Simulation summary

With LAK on r2SCAN geometries, we obtain for an O atom (bonded to 3 Ga; 3.29 Å from the defect) at an O vacancy (charge +2; the missing O was bonded to 1 In and 2 Ga; nearest metals In at 2.3 Å, Ga at 2.5 Å, Ga at 2.9 Å, Ga at 3.1 Å and Ga at 3.3 Å) in amorphous In-Ga oxide (In:Ga = 1:5) (remark: such values missed their lab check; a learned potential made the glass; includes a lasting rearrangement of the glass) an oxygen-17 quadrupolar coupling C_Q of 5.02 MHz.